First-principles data

compound & space group & functional & E$_{VBM}$ − E$_{VBM}$(opposite spin) [eV] & spin splitting between the conduction band edges [eV] \\
\hline
rhombohedral Tl$_{4}$Y$_{3}$NpSe$_{8}$ (thallium yttrium neptunium selenide) & R$\bar{3}$m & r2SCAN+rVV10 & 0.26 & 0.07 \\
tetragonal CoFeRhO$_{4}$ (cobalt iron rhodium oxide) & P4$_{1}$22 & r2SCAN+U & 0.30 & 0.25 \\
triclinic C$_{12}$H$_{32}$CuF$_{2}$N$_{4}$O$_{4}$ & P$\bar{1}$ & r2SCAN+rVV10 & 1.33 & 2.49 \\
monoclinic Eu$_{3}$NbO$_{6}$ (europium niobium oxide) & P2$_{1}$/c & r²SCAN & 3.01 & 1.00 \\